cubic gallium arsenide, Hf_Ga defect, q = 0, S = 1/2, point group approx. D2; DD-PBE0 on HSE06 geometries; total spin population on the As atoms 0.23 electrons; total spin population on the Ga atoms 0.20 electrons; total spin population on the Hf atoms 0.58 electrons